At the r2SCAN level, PtTe (Cmcm) shows a stiffness coefficient c$_{44}$ of 66.1 GPa, a stiffness coefficient c$_{55}$ of 36.4 GPa and a stiffness coefficient c$_{66}$ of 18.8 GPa.